Calculated properties

## α-cristobalite SiO2(101) with 4.9 single silanols per nm², reaction O-H* + SiHMe3 → O-SiMe3* + H2 (first ligand exchange), 1.63 nm² cell
transition-state theory on HSE06-D3(BJ)//r2SCAN+rVV10 with a CCSD(T) cluster correction results
remark: r2SCAN+rVV10 missed its lab check on barriers
lg(r/s⁻¹) per vacant site for reaction from the gas phase at 100 °C and 1 Torr: -17.1
lg(r/s⁻¹) per vacant site for reaction from the gas phase at 200 °C and 1 Torr: -13.3
lg(r/s⁻¹) per vacant site for reaction from the gas phase at 300 °C and 1 Torr: -10.7
lg(r/s⁻¹) per vacant site for reaction from the gas phase at 400 °C and 1 Torr: -8.9
log10 of the rate constant (s⁻¹) for reaction from the adsorbed state at 100 °C: -11.4
log10 of the rate constant (s⁻¹) for reaction from the adsorbed state at 200 °C: -6.5